First-principles data

Compound & Symmetry & Case & Theory & Result \\
\hline
La8PtAs3Te4 & R-3m & S substituting for Te (site 1 of 2), 1 in 8 & r2SCAN meta-GGA & near-Fermi-level density of states (DOS, window half-width ≈ 0.4 eV) 0.591 states/eV per atom \\
Zr$_3$AlC$_2$ MAX phase & - & O-on-C substitution, O doping level: 6.25% & HSE06 hybrid DFT & near-Fermi-level density of states (DOS, window half-width ≈ 0.4 eV) 0.223 states/eV per atom \\
strontium calcium indium arsenide (Sr$_2$CaIn$_2$As$_4$) & P$\bar{1}$, No. 2 & neutral In on the As site (next to 1 Ca, 3 In and 3 Sr), periodic cell with 36 atoms & DD-RSH-CAM+SOC & calculated largest eigenvalue gap in the neighborhood of the Fermi level 0.422 eV; calculated electronic gap between occupied and empty levels 0.422 eV \\
platinum tin telluride (PtSnTe) & Pca2$_1$, No. 29 & - & r2SCAN meta-GGA & average volume per atom 23.4 Å³ per atom \\